DFT results

formula	symmetry	case	expt.	method	remark	result
InGa₃Al₂As₆	Cm	-	-	WC	-	hole mass (harmonic mean over directions) 0.123 m_e
ordered Al₀.₅Ga₀.₅As₀.₅P₀.₅	Pmm2	(010)-plane biaxial strain: -1.2%	-	PBE+D3(BJ)	-	hole mass (harmonic mean over directions) 0.229 m_e
ordered Hf₀.₅Ti₀.₅O₂	P2₁/m	(010)-plane biaxial strain: -1.2%	-	PBE	doubtful	hole mass (harmonic mean over directions) 1.811 m_e
orthorhombic ZnSiN₂	-	-	-	PBE+D3(BJ)	-	hole mass (harmonic mean over directions) 1.199 m_e
ordered ZrS₁.₅Se₀.₅	-	2D form, -0.8% equibiaxial in-plane strain	-	r²SCAN	doubtful	hole mass (harmonic mean over directions) 1.190 m_e
ordered AlTe₀.₅Se₀.₂₅S₀.₂₅	P3m1	+1% axial strain in the [11̄00] direction	-	PBE+D3(BJ)	-	hole mass (harmonic mean over directions) 0.375 m_e; energy relative to the unstrained cell 0.594 meV/atom; uniaxial stress, positive in tension 0.750 GPa
PtSe₂	-	2D form, +0.5% in-plane uniaxial strain perpendicular to the shortest lattice vector	-	r²SCAN	-	hole mass (harmonic mean over directions) 3.394 m_e; energy relative to the unstrained cell 0.220 meV/atom; uniaxial stress, positive in tension 0.380 N/m
zinc-blende InP	F4̄3m	(001)-plane biaxial strain: -1%	unstrained InP (F-43m): hole mass 0.64 m_e (weighted average)	WC	-	hole mass (harmonic mean over directions) 0.071 m_e
clinopyroxene MgGeO₃	-	external pressure of 1.5 GPa	-	PBEsol+D3(BJ)	-	hole mass (harmonic mean over directions) 1.892 m_e
Na3LiZn2S4	Imm2	at 20 GPa	-	PBEsol	doubtful	hole mass (harmonic mean over directions) 0.594 m_e
LaB₃O₆	C2	-	-	PBEsol	-	hole mass (harmonic mean over directions) 3.468 m_e
m-HfO₂	-	-	-	PBE	-	hole mass (harmonic mean over directions) 2.381 m_e
GePS₃	Pc	-	-	r²SCAN	-	hole mass (harmonic mean over directions) 1.386 m_e
PbFCl	P6₃/mmc	-1% axial strain in the [0001] direction	-	PBEsol	-	hole mass (harmonic mean over directions) 0.776 m_e; energy relative to the unstrained cell 0.353 meV/atom; uniaxial stress, positive in tension -0.325 GPa
GeO	Cmc21	-	-	rev-vdW-DF2	-	hole mass (harmonic mean over directions) 1.173 m_e
ordered ZnSi₀.₅Ge₀.₅P₂	Pc	-	-	r²SCAN	-	hole mass (harmonic mean over directions) 0.329 m_e